Calculated properties

dissociation step *CHNH → *CH + *NH on the (10-11) facet of Ru; rev-vdW-DF2 (remark: this method missed its lab check); activation barrier relative to the adsorbed reactant: 1.01 eV
the reaction MoCp(CO)2(NO)* → Mo(cyclo[CCHCHCHCH])(CO)2(NO)* + H* on Mo(321); r2SCAN+rVV10//rev-vdW-DF2 (remark: the same calculation in rev-vdW-DF2 missed its lab check; it probably has a faster way to split); activation barrier relative to the adsorbed reactant: 1.33 eV; Ea,app (from the gas-phase reactant): -5.75 eV
reaction cod* → cyclo[CH2CH2CHCHCH2CHCHCH]* + H* on Rh(111), cod: 1,5-cyclooctadiene; optB88-vdW//rev-vdW-DF2 (remark: the same calculation in rev-vdW-DF2 missed its lab check); activation barrier relative to the adsorbed reactant: 0.31 eV; Ea,app (from the gas-phase reactant): -1.64 eV